Relaxed structures from a DFT study of Mg substituting for Al at the Σ3 (111)[1-10] symmetric tilt grain boundary in CsCl-type RuAl

They can include metastable forms and reference structures, such as a clean host or a free molecule. Learned potentials proposed many of the starting structures, and made any amorphous part.

A bicrystal and its third vector (Al55MgRu56), relaxed in r2SCAN:
112
Lattice="8.4373 0 0 4.2186 7.3069 0 0 0 24.9876" pbc="T T T"
Al 4.218 1.218 0
Al 8.438 1.218 0
Al 6.328 4.871 0
Al 10.547 4.869 0
Ru 2.109 -0.001 1.16
Ru 6.328 0 1.16
Ru 4.219 3.653 1.16
Ru 8.437 3.653 1.16
Al 2.109 2.435 1.958
Al 6.328 2.435 1.959
Al 4.219 6.089 1.959
Al 8.437 6.089 1.959
Ru 4.219 1.218 2.609
Ru 8.437 1.217 2.609
Ru 6.328 4.871 2.61
Ru 10.547 4.871 2.609
Al 2.109 0 3.753
Al 6.328 0 3.751
Al 4.219 3.654 3.753
Al 8.437 3.653 3.753
Ru 2.11 2.436 4.488
Ru 6.328 2.436 4.488
Ru 4.219 6.089 4.488
Ru 8.437 6.089 4.488
Al 4.218 1.219 5.361
Al 8.439 1.219 5.362
Al 6.328 4.872 5.365
Al 10.547 4.87 5.361
Ru 6.328 0 6.237
Ru 4.221 3.655 6.241
Ru 8.435 3.655 6.241
Ru 6.328 7.305 6.241
Al 2.11 2.436 7.117
Al 6.328 2.437 7.122
Al 4.219 6.09 7.122
Al 8.437 6.089 7.122
Ru 4.223 1.216 7.987
Ru 8.433 1.216 7.987
Ru 6.328 4.872 8.001
Ru 10.547 4.877 7.987
Al 2.11 0.002 8.733
Al 6.328 0.001 8.727
Al 4.218 3.654 8.733
Al 8.438 3.654 8.733
Ru 2.109 2.436 9.797
Ru 6.328 2.419 9.882
Ru 4.204 6.099 9.883
Ru 8.453 6.099 9.885
Al 4.192 1.235 10.526
Al 8.465 1.235 10.527
Al 10.548 4.84 10.526
Al 6.328 4.872 10.521
Ru 6.328 0 11.328
Ru 4.253 3.674 11.333
Ru 8.404 3.674 11.332
Ru 6.329 7.268 11.332
Mg 2.11 2.436 12.494
Al 6.328 2.427 12.492
Al 4.21 6.094 12.494
Al 8.445 6.094 12.496
Ru 6.327 0.001 13.661
Ru 4.252 3.674 13.656
Ru 8.402 3.673 13.655
Ru 6.326 7.268 13.655
Al 4.19 1.233 14.462
Al 8.464 1.234 14.463
Al 10.546 4.84 14.462
Al 6.328 4.872 14.467
Ru 6.327 2.418 15.103
Ru 4.203 6.098 15.104
Ru 8.452 6.098 15.106
Ru 2.109 2.436 15.191
Al 2.109 0.001 16.255
Al 6.327 0 16.261
Al 4.217 3.653 16.256
Al 8.438 3.653 16.255
Ru 4.222 1.216 17.001
Ru 8.432 1.215 17.001
Ru 6.327 4.871 16.987
Ru 10.546 4.876 17.001
Al 2.109 2.436 17.871
Al 6.327 2.436 17.866
Al 4.218 6.089 17.866
Al 8.436 6.089 17.866
Ru 4.22 3.655 18.747
Ru 8.435 3.655 18.747
Ru 6.327 7.304 18.747
Ru 6.327 0 18.751
Al 4.217 1.218 19.627
Al 8.438 1.218 19.627
Al 6.328 4.871 19.623
Al 10.546 4.87 19.626
Ru 2.109 2.435 20.5
Ru 6.327 2.435 20.5
Ru 4.218 6.089 20.5
Ru 8.437 6.089 20.5
Al 2.109 0 21.235
Al 6.328 0 21.237
Al 4.218 3.653 21.235
Al 8.437 3.653 21.235
Ru 4.219 1.217 22.379
Ru 8.437 1.217 22.379
Ru 6.328 4.871 22.378
Ru 10.547 4.871 22.379
Al 2.109 2.435 23.03
Al 6.328 2.435 23.029
Al 4.219 6.089 23.029
Al 8.437 6.089 23.029
Ru 2.109 -0.001 23.828
Ru 6.328 0 23.828
Ru 4.219 3.653 23.828
Ru 8.437 3.653 23.828

A bicrystal and its third vector (Al27MgRu28), relaxed in r2SCAN:
56
Lattice="4.2186 0 0.0001 0 7.3069 0.0004 0.0004 0.0015 24.9996" pbc="T T T"
Al 0 1.221 0.001
Al 2.11 4.873 0
Ru 2.11 0.002 1.159
Ru 0 3.656 1.16
Al 2.11 2.437 1.956
Al 0 6.092 1.956
Ru 0.001 1.22 2.611
Ru 2.11 4.874 2.611
Al 2.11 0.002 3.748
Al 0.001 3.655 3.751
Ru 2.11 2.437 4.487
Ru 0 6.09 4.487
Al 0.001 1.221 5.356
Al 2.11 4.871 5.36
Ru 0.001 3.658 6.238
Ru 2.11 7.306 6.235
Al 2.11 2.438 7.117
Al 0.001 6.09 7.122
Ru 0.001 1.215 7.975
Ru 2.11 4.878 7.99
Al 2.11 0.003 8.729
Al 0.001 3.654 8.734
Ru 2.11 2.422 9.801
Ru 0.001 6.109 9.887
Al 0.001 1.252 10.526
Al 2.11 4.84 10.522
Ru 0.001 3.695 11.338
Ru 2.11 7.267 11.333
Mg 2.11 2.423 12.5
Al 0.001 6.099 12.5
Ru 0.001 3.696 13.662
Ru 2.11 7.267 13.669
Al 0.001 1.253 14.474
Al 2.11 4.841 14.478
Ru 0.001 6.11 15.113
Ru 2.11 2.423 15.2
Al 2.11 0.005 16.272
Al 0.001 3.655 16.266
Ru 0.001 1.217 17.026
Ru 2.11 4.88 17.01
Al 2.11 2.44 17.884
Al 0.001 6.092 17.878
Ru 2.11 0 18.766
Ru 0.001 3.659 18.763
Al 0.001 1.222 19.645
Al 2.11 4.873 19.64
Ru 2.11 2.439 20.513
Ru 0.001 6.092 20.513
Al 0.001 3.657 21.25
Al 2.11 0.004 21.252
Ru 0.001 1.222 22.39
Ru 2.11 4.876 22.389
Al 2.11 2.44 23.045
Al 0.001 6.094 23.045
Ru 2.11 0.005 23.841
Ru 0.001 3.658 23.841

A bicrystal and its third vector (Al13MgRu14), relaxed in r2SCAN:
28
Lattice="4.2186 0 0.0002 2.1093 3.6535 0.0003 0.0012 0.0015 25.0519" pbc="T T T"
Al 4.217 1.22 0.001
Ru 2.108 0.002 1.16
Al 2.108 2.438 1.958
Ru 4.217 1.221 2.614
Al 2.108 0.003 3.751
Ru 2.108 2.439 4.49
Al 4.217 1.221 5.359
Ru 2.108 0.003 6.237
Al 2.108 2.439 7.122
Ru 4.217 1.221 7.978
Al 2.108 0.003 8.739
Ru 2.108 2.439 9.82
Al 4.218 1.221 10.533
Ru 2.109 0.003 11.353
Mg 2.109 2.439 12.527
Ru 2.109 0.004 13.701
Al 4.219 1.222 14.521
Ru 2.11 2.439 15.234
Al 2.11 0.004 16.315
Ru 4.219 1.222 17.077
Al 2.11 2.439 17.932
Ru 2.11 0.004 18.817
Al 4.219 1.222 19.696
Ru 2.11 2.439 20.564
Al 2.11 0.004 21.304
Ru 4.219 1.222 22.44
Al 2.11 2.44 23.097
Ru 2.11 0.004 23.894
